Simulation summary

When the reaction AlH(N(CH3)2)* → Al(N(CH3)2)* + H* on Al-terminated Al3Ti(110) is calculated with RPBE//rev-vdW-DF2 (remark: this method puts whole depositions too far uphill), the energy change of the surface reaction, each species adsorbed on its own is 0.57 eV. When shear displacement of 1/6[11-2] across the (111) slip plane in Ir (space group Fm-3m, cubic) (under 3% compressive strain along the plane's normal, counting the work against that constant stress) is calculated with RPBE on r²SCAN geometries (remark: not checked against measurements), the unstable SFE with out-of-plane relaxation only is 801 mJ/m² and the generalized stacking fault energy (GSFE) at the end of the slip path, relaxed only normal to the fault plane is 352 mJ/m². We ran HSE06 on r²SCAN geometries on an O atom (bonded to 1 In, 1 Ga and 1 Zn; 3.75 Å from the defect) at interstitial H (charge -1; as H on metal; nearest metals Ga at 1.7 Å, Zn at 1.7 Å, Zn at 3.4 Å, In at 3.6 Å and Zn at 3.6 Å) in amorphous InGaZnO4 of low density (4.75 g/cm³) (remark: such values missed their lab check; a learned potential made the glass; usually not the lowest form at this charge) and found that its NQCC C_Q for ¹⁷O is 5.37 MHz. When the Co + Ba system (two neutral atoms in free space) (lowest electronic state found, relative to the separate atoms) is calculated with scalar-relativistic Hartree-Fock (remark: not checked against measurements), the V(r = 0.3 Å) is 9150.4 eV, the V(r = 0.35 Å) is 6150.8 eV, the V(r = 0.4 Å) is 4318.3 eV, the V(r = 0.45 Å) is 3056.8 eV, the V(r = 0.5 Å) is 2178.1 eV and the V(r = 0.6 Å) is 1186.1 eV. When CO on the Ni/Si-terminated (111) surface of NiSi is calculated with detailed balance with unit sticking on rev-vdW-DF2 (remark: this method missed its lab check on binding energies), the desorption rate constant at 200 °C, log10(k/s⁻¹) is 5.8, the desorption rate constant at 300 °C, log10(k/s⁻¹) is 7.6 and the desorption rate constant at 400 °C, log10(k/s⁻¹) is 8.7. We ran ωB97X-D3(BJ) on gaseous IrO (name: iridium monoxide) (remark: a ground state's spin is unsure) and found that its charge on the Ir atom from Hirshfeld population analysis (HPA) is 0.25 e, its charge on the O atom from Hirshfeld population analysis (HPA) is -0.25 e, its Ir Hirshfeld spin population is 2.29 and its O Hirshfeld spin population is 0.71. We ran B2GP-PLYP-D3(BJ)//ωB97X-D3(BJ) on F atom elimination from SF4 upon gas-phase electron capture to leave the SF3⁻ anion (remark: not checked against measurements) and found that its 0 K thermochemical threshold energy is 0.97 eV. When Zr_Cu at the (111) CTB in Cu (space group Fm-3m, cubic) is calculated with r²SCAN (remark: not checked against measurements), the E_seg at the site nearest the fault plane, negative for binding is 0.006 eV and the segregation energy at the lowest-energy site near the fault (negative = bound) is -0.023 eV.